- clean Ru(0001), reaction Ti(NMe2)4 → C8H23N4Ti* + H* (by C-H scission; Ti(NMe2)4 = tetrakis(dimethylamido)titanium) at a full inhibitor layer of (dimethylamino)trimethylsilane (bound by SiMe3(NMe2) → SiC5H14N* + ½ H2; 1.9 per nm²), less one molecule per cell,, 1.57 nm² surface unit cell: optB88-vdW//r²SCAN+rVV10 (remark: not checked against measurements; the inhibitors move aside, over an unknown barrier) reaction energy (from the separated reactants to the adsorbed products) -2.69 eV
- H2 dissociation (H2* → 2 H*) on Mo(321) with 5.4 preadsorbed SiCl per nm², 1.11 nm² surface supercell: r²SCAN+rVV10//rev-vdW-DF2 (remark: not checked against measurements; an adsorbed state may be short-lived; it may split as it lands; the layer is metastable) reaction energy (each species adsorbed separately) -1.00 eV